First-principles data

hybrid DFT (HSE06) predicts that F on Se's site in MoSeS (P-3m1) has a transition level above valence band (+1/0) of 0.36 eV and a transition level below conduction band (+1/0) of 0.90 eV. r²SCAN with HSE06 band edges gives a lithium atom occupying a calcium lattice site in two-layer pseudowollastonite (calcium metasilicate) (#15) (on the 8f position with (x, y, z) = (0.09, 0.24, 0.5)) (remark: further charges may be stable) a transition level above valence band (0/-1) of 1.85 eV and a transition level below conduction band (0/-1) of 4.69 eV. hybrid DFT (HSE06) gives a gallium atom occupying a beryllium lattice site in beryllium hypophosphite (#92) a transition level above valence band (+1/0) of 4.71 eV, a transition level below conduction band (+1/0) of 2.81 eV, a transition level above valence band (0/-1) of 4.83 eV and a transition level below conduction band (0/-1) of 2.69 eV. r²SCAN with HSE06 band edges predicts that an interstitial hydrogen atom in tellurium trioxide (#167) has a transition level above valence band (+1/0) of 2.88 eV and a transition level below conduction band (+1/0) of 0.05 eV. hybrid DFT (HSE06) gives interstitial phosphorus in chalcopyrite zinc tin phosphide a transition level above valence band (+1/0) of 0.73 eV, a transition level below conduction band (+1/0) of 0.95 eV, a transition level above valence band (0/-1) of 1.26 eV and a transition level below conduction band (0/-1) of 0.41 eV. hybrid DFT (HSE06) gives a pair made of a boron atom occupying a carbon lattice site and the silicon vacancy in 4H-silicon carbide (remark: B_C–v_Si(-1) can rearrange into a lower defect; B_C–v_Si(-2) can rearrange into a lower defect; B_C–v_Si can rearrange into a lower defect) a transition level above valence band (-1/-2) of 2.37 eV and a transition level below conduction band (-1/-2) of 0.77 eV. hybrid DFT (HSE06) predicts that the selenium vacancy in CuAl3As2Se2 (#115) has a transition level above valence band (+2/0) of 0.53 eV, a transition level below conduction band (+2/0) of 1.50 eV, a transition level above valence band (0/-1) of 0.86 eV, a transition level below conduction band (0/-1) of 1.17 eV, a transition level above valence band (-1/-2) of 1.55 eV and a transition level below conduction band (-1/-2) of 0.48 eV. r²SCAN with HSE06 band edges gives interstitial titanium in ordered Hf0.5Ti0.5O2 (#88) (remark: further charges may be stable) a transition level above valence band (+1/0) of 4.15 eV and a transition level below conduction band (+1/0) of 0.82 eV. DFT (r2SCAN) gives a pair made of a niobium atom occupying a zirconium lattice site and a strontium atom occupying a zirconium lattice site in m-zirconium dioxide a transition level above valence band (-1/-2) of 3.60 eV and a transition level above valence band (-2/-3) of 4.12 eV. r²SCAN+rVV10 with HSE06 band edges predicts that Mg on Sc's site in YScSe3 (C2/m) (site 2d at 0 0.5 0.5) has a transition level above valence band (0/-1) of 0.01 eV and a transition level below conduction band (0/-1) of 1.43 eV. hybrid DFT (HSE06) predicts that an interstitial hydrogen atom in stannite-type Cu2HgSnS4 has a transition level above valence band (+1/0) of 0.69 eV and a transition level below conduction band (+1/0) of 0.00 eV. r²SCAN with HSE06 band edges predicts that the dysprosium vacancy in DyMoO4Cl (#12) (remark: 4f levels left out) has a transition level above valence band (+1/-1) of 0.59 eV, a transition level below conduction band (+1/-1) of 3.21 eV, a transition level above valence band (-1/-2) of 1.88 eV, a transition level below conduction band (-1/-2) of 1.93 eV, a transition level above valence band (-2/-3) of 2.28 eV and a transition level below conduction band (-2/-3) of 1.53 eV. r²SCAN with HSE06 band edges gives a lithium atom occupying a magnesium lattice site in SrMg2N2 (#164) (remark: further charges may be stable) a transition level above valence band (0/-1) of 0.49 eV and a transition level below conduction band (0/-1) of 2.42 eV. hybrid DFT (HSE06) gives the oxygen vacancy in zirconium pyrophosphate (#58) (Wyck. 8h, x/a = 0.2, y/b = 0.93, z/c = 0.27) (remark: further charges may be stable; The perfect crystal gains by a distortion that a defect or a carrier set off in another calculation, so it is probably unstable at 0 K, and these numbers are for the undistorted form) a transition level above valence band (+2/+1) of 1.80 eV, a transition level below conduction band (+2/+1) of 4.27 eV, a transition level above valence band (+1/0) of 2.34 eV, a transition level below conduction band (+1/0) of 3.73 eV, a transition level above valence band (0/-1) of 5.78 eV and a transition level below conduction band (0/-1) of 0.29 eV. r²SCAN+rVV10 with HSE06 band edges predicts that antisite tellurium on the arsenic sublattice in AgAl3As2Te2 (#115) has a transition level above valence band (+1/-1) of 1.36 eV and a transition level below conduction band (+1/-1) of 0.17 eV. PBE0 gives a pair made of a silver atom occupying a zinc lattice site and an interstitial lithium atom in wurtzite zinc oxide (#186) a transition level above valence band (+1/0) of 0.96 eV. r²SCAN with HSE06 band edges gives an oxygen atom occupying an arsenic lattice site in MgAs2 (#98) a transition level above valence band (+1/0) of 0.44 eV, a transition level below conduction band (+1/0) of 1.05 eV, a transition level above valence band (0/-1) of 0.72 eV and a transition level below conduction band (0/-1) of 0.77 eV. hybrid DFT (HSE06) predicts that an interstitial hydrogen atom in alpha-magnesium silver antimonide (remark: further charges may be stable) has a transition level above valence band (+1/-1) of 0.25 eV and a transition level below conduction band (+1/-1) of 0.04 eV. DFT (r2SCAN) gives C on Si's site next to interstitial Na in alpha-quartz SiO2 (P3221) (remark: the host may rearrange around C_Si–Na_i(-1); C_Si–Na_i can rearrange into a lower defect) a transition level above valence band (0/-1) of 5.17 eV. r²SCAN with HSE06 band edges predicts that Al on Mg's site in Bi6MgO8(SO4)2 (C2) has a transition level above valence band (+1/0) of 3.79 eV, a transition level below conduction band (+1/0) of 0.51 eV, a transition level above valence band (0/-1) of 3.92 eV and a transition level below conduction band (0/-1) of 0.38 eV. hybrid DFT (HSE06) predicts that interstitial Cr in rhombohedral Sb2Te3 (R-3m) (remark: further charges may be stable) has a transition level above valence band (+2/+1) of 0.19 eV and a transition level below conduction band (+2/+1) of 0.26 eV. hybrid DFT (HSE06) predicts that a fluorine atom occupying a sulfur lattice site in ottemannite tin sesquisulfide (crystallographic site 4c, frac. coords. [0.28, 0.25, 0.71]) has a transition level above valence band (+1/-1) of 0.88 eV and a transition level below conduction band (+1/-1) of 0.45 eV. r²SCAN+rVV10 with HSE06 band edges gives a carbon atom occupying a nitrogen lattice site in h-boron nitride (#194) (remark: further charges may be stable) a transition level above valence band (0/-1) of 2.54 eV and a transition level below conduction band (0/-1) of 2.98 eV. r²SCAN with HSE06 band edges gives an interstitial hydrogen atom in delafossite copper gallium oxide (#166) a transition level above valence band (0/-1) of 2.33 eV and a transition level below conduction band (0/-1) of 0.12 eV.